Calculated properties

Compound  Space group  System  Method  Remark  Result  experimental value
Ga1 Ge2 Sn1 Sr2 Zn4  Amm2  -  hybrid DFT (HSE06)  -  theoretical E_gap 0.00 eV  -
zinc-blende aluminum arsenide  F-43m  +4.5% [001]/[110] shear strain  PBEsol+SOC  -  theoretical E_gap 1.04 eV  unstrained AlAs (F-43m): band gap 2.16 eV (approximate)
Au1 Pd1 Sb2  P-3m1  -  SevenNet-l3i5 (machine-learned potential)  -  G_VRH 12.62 GPa; aggregate Young's modulus Y (VRH) 36.17 GPa; elastic tensor component C11 110.9 GPa; elastic tensor component C12 85.77 GPa; elastic tensor component C13 75.64 GPa; elastic tensor component C33 114.4 GPa  -
Mo1 Nb6 Pd1  I4/mmm  -  DFT (PBEsol)  -  density of states within about 0.2 eV of the Fermi energy 0.778 states/eV per atom; G_VRH 65.42 GPa; aggregate Young's modulus Y (VRH) 177.2 GPa; elastic tensor component C11 299.8 GPa; elastic tensor component C12 165.8 GPa; elastic tensor component C13 149.1 GPa  -
Ge1 Si5  Imm2  +2% uniaxial strain parallel to [001]  hybrid DFT (HSE06)  -  theoretical E_gap 0.99 eV  -
Ni2Pd7  Fmmm  -  MACE-MPA-0 (machine-learned potential)  -  Debye temperature Θ_D from the average sound velocity 315.1 K  -
C1 Ge1 Sn2  P6_3mc  (10-10) biaxial strain, ε = -3.6%  HSEsol  -  lowest optical phonon frequency at Γ (imaginary shown as negative) 32.16 cm-1  -
Bi4Se4IBr3  Cm  -  rVV10  -  hole effective mass m_h* harmonically averaged over directions 1.465 m_e; G_VRH 10.72 GPa; aggregate Young's modulus Y (VRH) 27.84 GPa; highest Γ-point phonon frequency of the simulation cell 167.9 cm-1; energy relative to the composition-weighted average of BiSeI and BiSeBr in their P21/m forms 1.798 meV atom⁻¹; polycrystalline Poisson's ratio ν (Hill average) 0.299  -
TiTa7  P4/mmm  -  DFT (PBEsol)  -  mean atomic volume 17.5 Å3/atom  -
Al4 Fe5 Si1  P4/mmm  (110) biaxial strain, ε = -3%  PET-OMat-S (machine-learned potential)  -  strain energy 26.30 meV atom⁻¹; mean in-plane stress σ_∥ (positive = tensile) -13.08 GPa  -
Ga2 S1 Te2  Imm2  -  hybrid DFT (HSE06)  -  mean atomic volume 29.5 Å3/atom  -
Mo2 Ru1  I4/mmm  -  BEEF-vdW  -  in-plane ρλ product 4.582 10⁻¹⁶ Ω m²; bulk resistivity × MFP, c direction 6.430 10⁻¹⁶ Ω m²  -
Ag3 Ga1 Mg4  P4/mmm  -  r2SCAN+SOC  -  density of states within about 0.2 eV of the Fermi energy 0.258 states/eV per atom  -
Ag2 Cu1 Sn1  C2/m  -  DFT (r2SCAN)  -  density of states within about 0.4 eV of the Fermi energy 0.296 states/eV per atom; highest Γ-point phonon frequency of the simulation cell 174.5 cm-1  -
IST (In3SbTe2)  Immm  at 1.5 gigapascals  DFT (PBEsol)  -  lowest optical phonon frequency at Γ (imaginary shown as negative) 42.44 cm-1  -
Ag2 La2 O5  C2/m  at 4 gigapascals  PET-OMAD-S (machine-learned potential)  without LO-TO splitting  highest phonon wavenumber at q = 0 (without LO–TO splitting) 538 cm-1  -